monoclinic Al₆NAsSb₄ (#5) by AM05 → calculated gap between filled and empty levels 0.000 eV